We ran DFT (PBE) on a neutral Ni vacancy in LaNi2P2 [I4/mmm] (25-atom cell) and found that its average nearest-neighbor outward relaxation at the defect site is 0.019 Å and its greatest distance moved by any host atom is 0.073 Å.